Calculated properties

We ran r²SCAN+D3(BJ)-ATM on K<sub>2</sub>ScF<sub>5</sub> (P4/mmm, tetragonal) and found that its static permittivity is 10.7.